formula	case	method	remark	net s spin on the atom (in its PAW sphere) [electrons]	net p spin on the atom (in its PAW sphere) [electrons]	net d spin on the atom (in its PAW sphere) [electrons]
amorphous InGaZnO4 generated with a cooling rate of 270 K/ps	In atom (neighbours O at 2.16, 2.17, 2.18, 2.18 and 2.24 Å; nearest metal Ga at 2.87 Å; 2.14 Å from the defect) at an O vacancy (charge +1; the missing O was bonded to 3 In and 1 Ga; nearest metals In at 1.5 Å, In at 2.1 Å, In at 2.4 Å, Ga at 2.8 Å and In at 3.6 Å)	LAK on r²SCAN geometries	a learned potential made the glass; this form is never the stable one in HSE06	0.072	0.063	0.006